First-principles data

clean Si-Co-Si trilayer-terminated CoSi$_2$(111), surface Co atom (bonded to 7 Si, and to Cl of the adsorbate; 0.5 Å below the adsorbate-free surface's top heavy atom) beside reacted InCl3 (split into Cl2In (on Co and Si) and Cl (on Co and Si)), surface coverage 0.91 nm⁻² by r2SCAN on r2SCAN+rVV10 geometries (remark: other products may be lower) → Bader charge of Co (ground state) -0.79 e, Bader charge of Co (with the core hole, counting its charge) -0.55 e
bare (0001)-oriented cobalt surface, surface Co atom (bonded to 9 Co, and to P of the adsorbate; 0.1 Å above the adsorbate-free surface's top heavy atom) beside reacted PH3 (split into PH2 (on Co) and H (on Co)), surface coverage 1.19 nm⁻² by r2SCAN on r2SCAN+rVV10 geometries (remark: other products may be lower) → Bader charge of Co (ground state) -0.02 e, Bader charge of Co (with the core hole, counting its charge) -0.11 e, local spin moment of Co (ground state) 1.59 μB, local spin moment of Co (with the core hole) 0.37 μB